First-principles data

TaAl3 (I4/mmm), D022 structure, in biaxial tension in (001), equal strains in the plane, free along its normal; r2SCAN meta-GGA (remark: not checked against measurements); first-peak true stress of the perfect crystal in biaxial tension 23.3 GPa; biaxial engineering strain at peak stress 14 %; ratio of theoretical strength to biaxial modulus (σth/M) 0.066
the reaction Ru(C2H5)Cp(CO)2* → Ru(C2H4)Cp(CO)2* + H* on Ru(0001) precovered with 7.5 CO per nm², 1.59 nm² cell; harmonic transition-state theory on RPBE//rev-vdW-DF2 (remark: may be too fast, as any rise to the separated fragments isn't counted); log10 of the reactive sticking probability at 300 °C, assuming no blocking by the layer -31.6